r2SCAN gives a chlorine-on-phosphorus substitution (ClP) in Al3 In1 P4 in P$\bar{4}$3m, No. 215 (ordered alloy) a net atomic charge of Cl from Bader analysis, defect charge state +2 of -0.88 e and a net atomic charge of Cl from Bader analysis, defect charge state 0 of -0.94 e.